{"formula": "Co₅Cu₂", "sg": "C2/m, #12", "xc": "DFT-HSE06", "remark": "doubtful", "formation energy [eV/atom]": -0.07}
{"formula": "Pb₆S₅", "sg": "C2/m, #12", "xc": "DFT-PBEsol", "calculated band gap [eV]": 0.00}